Sn<sub>4</sub>Pd<sub>5</sub>Ag<sub>6</sub>Cu in Fmm2 was studied in r²SCAN+rVV10 (remark: doubtful: it includes the strain energy of another functional's geometry), where its energy of mixing from Cu3Ag3Sn2 and Ag3Pd3Sn2 in the Pmm2 structure equals -13.33 meV/atom.

Sn<sub>4</sub>Pd<sub>3</sub>Ag<sub>6</sub>Cu<sub>3</sub> in Cm was studied in hybrid DFT (HSE06) (remark: doubtful: it includes the strain energy of another functional's geometry), where its energy of mixing from Cu3Ag3Sn2 and Ag3Pd3Sn2 in the Pmm2 structure equals -20.12 meV/atom.

Cu2Ag3PdSn2 in Pm was studied in GAM (remark: doubtful: it includes the strain energy of another functional's geometry), where its energy of mixing from Cu3Ag3Sn2 and Ag3Pd3Sn2 in the Pmm2 structure equals -12.20 meV/atom.